zinc-blende cadmium(II) telluride (F4̄3m), (110) surface plane, film thickness 18.4 Å | DFT (PBEsol) | avg. NN distance r_NN: 2.775 Å | z_max − z_min of the slab's atomic positions: 16.48 Å | closest atom–atom distance: 2.750 Å
CuGaI4 (I-4), Ni substituting for Cu, 1 in 5 | DFT (PBEsol) | net spin magnetization integrated over the cell: 0.999 Bohr magnetons | highest spin moment of any atom: 0.758 Bohr magnetons